Computed values

compound  space group  method  result
RbTlBeCl4  No. 11  r2SCAN+rVV10  principal EFG component V_zz at the Be site 0.047 ×10²¹ V/m²; η_Q(Be) 0.53; Be NQCC (absolute value) 0.060 MHz; highest-frequency Be NQR line 0.031 MHz
YbCu4Cd  No. 216  r2SCAN  principal EFG component V_zz at the Yb site 0.00 ×10²¹ V/m²; principal EFG component V_zz at the Cu site -4.09 ×10²¹ V/m²; η_Q(Cu) 0.00; Cu NQCC (absolute value) 21.8 MHz; highest-frequency Cu NQR line 10.9 MHz; principal EFG component V_zz at the Cd site 0.00 ×10²¹ V/m²
LiRh4In3  No. 139  r2SCAN  principal EFG component V_zz at the Li site 0.00 ×10²¹ V/m²; principal EFG component V_zz at the Rh site 1.24 ×10²¹ V/m²; η_Q(Rh) 0.42
Ti4Mn2In5  No. 10  r2SCAN  principal EFG component V_zz at the Mn site -4.75 ×10²¹ V/m²; η_Q(Mn) 0.02; Mn NQCC (absolute value) 37.9 MHz; highest-frequency Mn NQR line 11.4 MHz